Computed values

[r2SCAN meta-GGA] Hf5CN4 in R-3m, dilute Zn impurity: solution energy of Zn on the Hf site = 1.05 eV, solution energy of Zn on the Hf site at saturation = 1.05 eV, relaxation volume of Zn on the Hf site = -1.9 Å^3